Simulation summary

Crystal  Space group  Method  Result
tetragonal S12A7 (Sr12Al14O33)  I-4, No. 82  r2SCAN  crystal density 3.48 g cm⁻³; E_hull (compound itself excluded from the hull) 18 meV atom⁻¹; E_coh 6.07 eV per atom
trigonal RbK2SmV2O8  P-3m1, No. 164  r2SCAN  crystal density 3.76 g cm⁻³; E_hull (compound itself excluded from the hull) 9 meV atom⁻¹